[PBEsol] FeB-type TiB, hafnium at the titanium position, 12.5% Hf substitution: density of states N(E) averaged over approximately EF ± 0.4 eV = 0.536 states/eV per atom
[WC] hexagonal Pd2Si: density of states N(E) averaged over approximately EF ± 0.4 eV = 0.224 states/eV per atom
[PBE] 1T-PtSe2, chlorine at the selenium position, 1 of 18 replaced: density of states N(E) averaged over approximately EF ± 0.4 eV = 0.296 states/eV per atom
[PBE] cubic intermetallic NiIr3 [Pm-3m, cubic]: density of states N(E) averaged over approximately EF ± 0.4 eV = 1.489 states/eV per atom, spin polarisation in the vicinity of the Fermi level = -2.54 %, largest local spin magnetic moment μ_spin = 0.537 Bohr magnetons, mixing enthalpy (reference states: Ir and Ni, both in space group Fm-3m) = 95.23 meV atom⁻¹
[PBEsol] orthorhombic LiB2C4 [Amm2, orthorhombic], neutral antisite boron on the lithium sublattice, 28-atom host supercell: density of states N(E) averaged over approximately EF ± 0.4 eV = 0.117 states/eV per atom
[PBEsol] hexagonal ReB2: density of states N(E) averaged over approximately EF ± 0.4 eV = 0.221 states/eV per atom
[r2SCAN] NbWSe4 [P-3m1]: density of states N(E) averaged over approximately EF ± 0.4 eV = 0.378 states/eV per atom
[PBE] monoclinic ordered Sn0.125Ge0.625Si0.25 [Cm, monoclinic], indium at the germanium position (site 2 of 3), 20% In substitution: density of states N(E) averaged over approximately EF ± 0.4 eV = 0.322 states/eV per atom